Calculated properties

A W atom (in Cl3W; bonded to 3 Cl, and to 6 Al of the surface) of the adsorbed product of the step WCl4* → WCl3* + Cl* (earlier: WCl5 dissociates at its bond to Cl) on bare Al(111) (coverage 0.91 per nm²) was studied in r²SCAN+rVV10 (remark: the product may have lower forms), where its smallest bond length d(W–Cl) equals 2.59 Å, its d_max(W–Cl) equals 2.64 Å, its d_min(W_ads–Al_surf) equals 2.55 Å, its longest W–Al(surf) bond length equals 2.68 Å and its z coordinate relative to the highest non-hydrogen atom of the slab without adsorbate equals 1.7 Å.